zeta′-Au5Sn, Ga at the Sn position, 1 in 4 by PET-OMat-S (machine-learned potential) => substitutional energy -0.04 eV
ZnSiN2 (zinc silicon nitride) (space group P3m1), (11-20) face, 7.7 Å film by DFT (PBEsol) => ionisation energy 5.23 eV
InGaN2 (010) surface (space group Cm), 8.4 Å film by vdW-DF2 => electron affinity χ 4.94 eV
LaGaO3 (lanthanum gallium oxide) (space group I4/mcm) by MACE-MPA-0 (machine-learned potential) => formation energy -2.83 eV per atom
SnSi3O8 (space group Cmmm), neutral O vacancy (next to 1 O, 2 Si and 1 Sn), 24-atom cell by HSE06 hybrid DFT => computed largest eigenvalue gap in the neighborhood of the Fermi level 4.107 eV, computed energy separation between the highest filled and lowest empty states 4.107 eV
K (elemental potassium), (0001)-cut slab, about 8 Å thick, with Rb for the outermost K by PBE+SOC => DOS within ~0.2 eV of E_F 0.774 states/eV per atom
PtPdSi2 (010) surface (space group Pmn21), 11.1 Å film by DFT-LDA => mean NN distance 2.393 angstrom, vertical distance between the film's topmost and bottommost nuclei 9.992 angstrom, minimum interatomic distance 2.353 angstrom
rock-salt YS (space group Fm-3m) by DFT (PBE) => unit-cell parameter a 5.529 angstrom; vs observed: a = 5.493 Å (NaCl type, 298 K)
In3GaP4 (space group P-43m), neutral He in an interstitial position, 32-atom cell by r2SCAN meta-GGA => largest host-atom relaxation distance 0.028 angstrom
rh-diindium trioxide (0001) surface, 9.7 Å film by HSE06 hybrid DFT => ionisation energy 7.54 eV; vs observed: In2O3 (Ia-3): ionisation energy = 8.15 eV
tetragonal rutile tin(IV) oxide by TPSS => computed E_g 1.17 eV; vs observed: band gap = 3.6 eV (n-type)
LiAg3O2 (space group R-3m) by DFT (PBE) => VRH shear modulus G 6.62 GPa, Young's modulus (Voigt–Reuss–Hill average) 19.21 GPa, C11 72.40 GPa, C12 61.29 GPa, C13 59.90 GPa, C33 85.02 GPa
TaSiC2 (space group P3m1), N at the C position (next to 1 Si and 3 Ta), 1 in 16 by DFT (PBEsol) => unit-cell parameter a 3.202 angstrom, c-axis lattice parameter 10.89 angstrom, ⟨d⟩ from the doped site to its 4 NNs 2.006 angstrom, change in average atomic volume -0.645 %
SnSi2Ge3 (space group Imm2) by SevenNet-l3i5 (machine-learned potential) => bulk elastic modulus 68 GPa
Sc2InN3 (100) surface (space group P21/m), 11.1 Å film by PET-MAD-S 1.6+D3(BJ) (machine-learned potential) => surface formation energy 3.01 J/m^2
Rh3Si2 (space group P-3m1), under -1% of biaxial strain in the (0001) plane by r2SCAN meta-GGA => DOS within ~0.4 eV of E_F 0.215 states/eV per atom
CuNi3Al4 (space group Im-3m) by DFT (PBEsol) => DOS within ~0.4 eV of E_F 0.336 states/eV per atom
CdCl2 (cadmium dichloride) (space group R-3m), two-dimensional crystal, 4 layers by HSE06@PBE => ionisation energy 8.91 eV
WP2 (tungsten diphosphide) (space group Cmc21), (010) face, 22.3 Å film by DFT (PBEsol) => WF 4.95 eV
cubic dimagnesium germanide (111) surface, 3.7 Å film by HSE06@PBE => ionisation energy 3.78 eV
PbBi, (001)-cut slab, about 13 Å thick, with Ge for the outermost Pb by DFT (PBEsol) => mean NN distance 2.932 angstrom, thickness t measured between outermost atomic centres 9.174 angstrom, substituent–host nearest-neighbor distance in the film 2.778 angstrom
LaOBiTe2 (space group P4/nmm) by r2SCAN+D4 => computed E_g 0.75 eV
HfNi3 (space group R-3m), (0001) surface, 19.0 Å film by r2SCAN+rVV10 => WF 4.69 eV
Y3TiO6 (space group R3) by DFT (PBE) => formation energy -3.31 eV per atom